Calculated properties

Formula & Symmetry & Method & Result \\
\hline
W2Ga3Al4 & C2/m & DFT (r2SCAN) & imaginary part of the dielectric constant due to interband transitions at 0.5 eV 22; imaginary part of the dielectric constant due to interband transitions at 0.75 eV 20; imaginary part of the dielectric constant due to interband transitions at 1 eV 20; imaginary part of the dielectric constant due to interband transitions at 1.25 eV 20; imaginary part of the dielectric constant due to interband transitions at 1.5 eV 21; imaginary part of the dielectric constant due to interband transitions at 2 eV 20 \\
Ga$_{2}$Ru$_{3}$V & No. 123 & DFT (r2SCAN) & density of states at the Fermi energy 0.39 per eV per atom \\